Simulation summary

Calculations on an O atom (bonded to 2 Ga and 1 Zn; 2.51 Å from the defect) at an O vacancy holding two H (charge 0; as two H on metals; the missing O was bonded to 3 In and 1 Ga; nearest metals Ga at 1.7 Å, In at 2.1 Å, In at 2.3 Å, In at 2.6 Å and Zn at 3.4 Å) in amorphous InGaZnO4 with HSE06 on r²SCAN geometries (remark: such values missed their lab check; a learned potential made the glass) yield a nuclear quadrupole coupling constant C_Q of ¹⁷O of 5.51 MHz.